When Cd2SiGeP3As [P1, #1] is calculated with HSE06, the ρ is 4.555 g/cm^3, the avg. NN distance r_NN is 2.353 angstrom, the unit cell dimension a is 5.761 angstrom, the b-axis lattice constant is 5.801 angstrom, the c is 6.736 angstrom and the avg. distance from Si to its 4 NNs is 2.279 angstrom. When NaCu4Se3S [P3m1, #156] is calculated with r2SCAN, the ρ is 5.381 g/cm^3, the avg. NN distance r_NN is 2.404 angstrom, the unit cell dimension a is 3.951 angstrom, the c is 12.47 angstrom, the avg. distance from S to its 4 NNs is 2.341 angstrom and the avg. distance from Se to its 4 NNs is 2.368 angstrom. We ran PBEsol on Mn2FeSn [Cmcm] and found that its ρ is 9.000 g/cm^3, its avg. NN distance r_NN is 2.482 angstrom, its unit cell dimension a is 5.372 angstrom, its b-axis lattice constant is 9.276 angstrom, its c is 4.212 angstrom and its avg. distance from Mn to its 12 NNs is 2.636 angstrom. We ran HSE06 on InGa3Se4Te4 [P1, #1] and found that its ρ is 5.443 g/cm^3, its avg. NN distance r_NN is 2.509 angstrom, its unit cell dimension a is 7.189 angstrom, its b-axis lattice constant is 7.623 angstrom, its c is 8.051 angstrom and its avg. distance from Ga to its 4 NNs is 2.575 angstrom. We ran r2SCAN on KIrSe2 [R-3m] and found that its ρ is 7.046 g/cm^3, its avg. NN distance r_NN is 2.711 angstrom and its avg. distance from Se to its 3 NNs is 2.538 angstrom. We ran r2SCAN on SrMgAl4 [P6/mmm, #191] and found that its ρ is 2.717 g/cm^3, its avg. NN distance r_NN is 2.857 angstrom, its unit cell dimension a is 4.613 angstrom, its c is 7.289 angstrom and its avg. distance from Al to its 7 NNs is 2.847 angstrom. When Ag4Si2TeSe5 [Cm, #8] is calculated with r2SCAN, the ρ is 5.439 g/cm^3, the avg. NN distance r_NN is 2.416 angstrom, the unit cell dimension a is 7.478 angstrom, the b-axis lattice constant is 12.22 angstrom, the c is 7.474 angstrom and the ∠(a, c) of the conventional cell is 115.4 °. We ran r2SCAN on Sc2CuAuGa2 [Pmc21] and found that its ρ is 7.794 g/cm^3, its avg. NN distance r_NN is 2.608 angstrom, its unit cell dimension a is 4.271 angstrom, its b-axis lattice constant is 7.418 angstrom, its c is 6.588 angstrom and its avg. distance from Cu to its 10 NNs is 2.792 angstrom. We ran r2SCAN on Mo3RuGe4 [R3, #146] and found that its ρ is 9.341 g/cm^3, its avg. NN distance r_NN is 2.478 angstrom, its unit cell dimension a is 7.002 angstrom, its c is 8.533 angstrom, its avg. distance from Ru to its 13 NNs is 2.829 angstrom and its avg. distance from Mo to its 13 NNs is 2.828 angstrom. We ran r2SCAN on Zn4Sn3GeN8 [P1] and found that its ρ is 6.424 g/cm^3, its avg. NN distance r_NN is 1.988 angstrom, its unit cell dimension a is 5.405 angstrom, its b-axis lattice constant is 5.754 angstrom, its c is 6.668 angstrom and its avg. distance from Ge to its 4 NNs is 1.883 angstrom. We ran r2SCAN on Na2AlGaP2H2 [Cm, #8] and found that its ρ is 2.505 g/cm^3, its avg. NN distance r_NN is 2.006 angstrom, its unit cell dimension a is 22.42 angstrom, its b-axis lattice constant is 3.846 angstrom, its c is 6.655 angstrom and its ∠(a, c) of the conventional cell is 107.3 °. We ran r2SCAN+D3(BJ) on Ga2S5 [C2/m, #12] and found that its ρ is 3.360 g/cm^3, its avg. NN distance r_NN is 2.269 angstrom, its unit cell dimension a is 11.91 angstrom, its b-axis lattice constant is 3.551 angstrom, its c is 8.608 angstrom and its ∠(a, c) of the conventional cell is 125.5 °. We ran PBEsol on MgAlFe2Ni4C2 [I4/mmm] and found that its ρ is 6.742 g/cm^3, its avg. NN distance r_NN is 2.013 angstrom, its unit cell dimension a is 5.317 angstrom, its c is 7.350 angstrom, its avg. distance from Mg to its 12 NNs is 2.639 angstrom and its avg. distance from Al to its 12 NNs is 2.639 angstrom. We ran r2SCAN on W5Al [C2/m] and found that its ρ is 16.67 g/cm^3, its avg. NN distance r_NN is 2.701 angstrom, its unit cell dimension a is 9.901 angstrom, its b-axis lattice constant is 3.159 angstrom, its c is 6.368 angstrom and its ∠(a, c) of the conventional cell is 108.9 °. When Ti4Ni7AgAl4 [P-43m] is calculated with r2SCAN, the ρ is 6.540 g/cm^3, the avg. NN distance r_NN is 2.526 angstrom, the unit cell dimension a is 5.922 angstrom, the avg. distance from Ag to its 8 NNs is 2.631 angstrom and the avg. distance from Ni to its 8 NNs is 2.556 angstrom. We ran r2SCAN on Cd5STe3Se [Pm, #6] and found that its ρ is 5.503 g/cm^3, its avg. NN distance r_NN is 2.695 angstrom, its unit cell dimension a is 7.753 angstrom, its b-axis lattice constant is 4.490 angstrom, its c is 18.48 angstrom and its ∠(a, c) of the conventional cell is 97.91 °.